Simulation summary

1. a single Cu adatom at an A step (with a square microfacet), with Bi in every second site of its edge, of Cu(111): transition-state theory on r2SCAN+rVV10 (remark: this method missed its lab check on barriers; the adatom is metastable, as it's lower once it enters or rearranges the surface; the added element's arrangement is assumed) hop frequency per pathway on the terrace at 25 °C 8.5e+10 s⁻¹
2. one Co adatom at the triangular-microfaceted B step of the Rh(111) surface: transition-state theory on RPBE with PBEsol's prefactor (remark: the same calculation in r2SCAN+rVV10 missed its lab check on barriers) hop frequency per pathway on the terrace at 25 °C 1.8e+09 s⁻¹, hop frequency per pathway on the terrace at 100 °C 8e+09 s⁻¹, hop frequency per pathway on the terrace at 250 °C 4.4e+10 s⁻¹, hop frequency per pathway on the terrace at 400 °C 1.1e+11 s⁻¹
3. Ag monomer at a B step, the kind with triangular microfacets, on Ag(111): transition-state theory on r2SCAN+rVV10 (remark: this method missed its lab check on barriers; only a scale, as the barrier is under 3 kT) hop frequency per pathway on the terrace at 25 °C 1.5e+11 s⁻¹, hop frequency per pathway on the terrace at 100 °C 2.3e+11 s⁻¹, hop frequency per pathway on the terrace at 250 °C 3.8e+11 s⁻¹, hop frequency per pathway on the terrace at 400 °C 5e+11 s⁻¹
4. Ir/Ir(111), single adatom at an A-type step with alternating Ir and Co edge atoms: transition-state theory on PBEsol (remark: the same calculation in r2SCAN+rVV10 missed its lab check on barriers; the adatom is metastable, as it's lower once it enters or rearranges the surface; the added element's arrangement is assumed) hop frequency per pathway on the terrace at 25 °C 28000 s⁻¹, hop frequency per pathway on the terrace at 100 °C 1.1e+06 s⁻¹, hop frequency per pathway on the terrace at 250 °C 7.6e+07 s⁻¹, hop frequency per pathway on the terrace at 400 °C 7.8e+08 s⁻¹
5. single Al adatom at a B-type step on Al(111) with Sb in every other edge site: transition-state theory on r2SCAN+rVV10 (remark: this method missed its lab check on barriers; the added element's arrangement is assumed) hop frequency per pathway on the terrace at 25 °C 1.7e+11 s⁻¹
6. single Mo adatom at a close-packed Mo(110) step with W occupying half of the edge sites in alternation: transition-state theory on RPBE with r2SCAN+rVV10's prefactor (remark: the same calculation in r2SCAN+rVV10 missed its lab check on barriers; the added element's arrangement is assumed) hop frequency per pathway on the terrace at 25 °C 27 s⁻¹, hop frequency per pathway on the terrace at 100 °C 4100 s⁻¹, hop frequency per pathway on the terrace at 250 °C 1.3e+06 s⁻¹, hop frequency per pathway on the terrace at 400 °C 3.1e+07 s⁻¹
7. single Ir adatom at a close-packed step of Ta(110): transition-state theory on r2SCAN+rVV10 with PBEsol's prefactor (remark: this method missed its lab check on barriers; the program warned about an electronic state; the slab's magnetism may be an artefact) hop frequency per pathway on the terrace at 25 °C 0.054 s⁻¹, hop frequency per pathway on the terrace at 100 °C 26 s⁻¹, hop frequency per pathway on the terrace at 250 °C 30000 s⁻¹, hop frequency per pathway on the terrace at 400 °C 1.5e+06 s⁻¹
8. single Ru adatom at an A step (with a square microfacet), with Ge in every third site of its edge, of Ru(0001): transition-state theory on RPBE with PBEsol's prefactor (remark: the same calculation in r2SCAN+rVV10 missed its lab check on barriers; functionals disagree on its spin; the added element's arrangement is assumed) hop frequency per pathway on the terrace at 25 °C 11 s⁻¹, hop frequency per pathway on the terrace at 100 °C 2200 s⁻¹, hop frequency per pathway on the terrace at 250 °C 950000 s⁻¹, hop frequency per pathway on the terrace at 400 °C 2.7e+07 s⁻¹
9. Ni/Ni(111), single adatom at an A-type step: transition-state theory on RPBE (remark: the same calculation in r2SCAN+rVV10 missed its lab check on barriers) hop frequency per pathway on the terrace at 25 °C 5.5e+10 s⁻¹
10. a single Cu adatom at an A step (with a square microfacet) of Co(0001): transition-state theory on RPBE (remark: the same calculation in r2SCAN+rVV10 missed its lab check on barriers; only a scale, as the barrier is under 3 kT) hop frequency per pathway on the terrace at 25 °C 1.2e+11 s⁻¹, hop frequency per pathway on the terrace at 100 °C 2e+11 s⁻¹, hop frequency per pathway on the terrace at 250 °C 3.6e+11 s⁻¹, hop frequency per pathway on the terrace at 400 °C 5.1e+11 s⁻¹
11. one Mo adatom at the triangular-microfaceted B step of the Au(111) surface: transition-state theory on PBEsol with r2SCAN+rVV10's prefactor (remark: the same calculation in r2SCAN+rVV10 missed its lab check on barriers; the adatom is metastable, as it's lower once it enters or rearranges the surface; only a scale, as the barrier is under 3 kT) hop frequency per pathway on the terrace at 250 °C 1.1e+11 s⁻¹, hop frequency per pathway on the terrace at 400 °C 1.9e+11 s⁻¹